{"formula": "hexagonal La2O3", "sg": "P-3m1, trigonal", "case": "O vacancy, charge -1, spin 1/2, on the O site with 6 La at a mean 2.73 Å, about C3v symmetry, nucleus: La with 7 O at 2.31 to 2.75 Å, 3.98 Å from the atom with the most spin, mean of 3 alike", "xc": "PBEsol on HSE06 geometries", "remark": "hardly checked against measurements for such a metal; this charge is never the stable one; the defect's images may have set the spin's place; the orbital term is left out, and may be large; the isotropic part lacks core polarization", "A_iso(¹³⁹La) [MHz]": 13.3, "anisotropic HF constant b of ¹³⁹La (defined by A∥ = a + 2b) [MHz]": 0.34}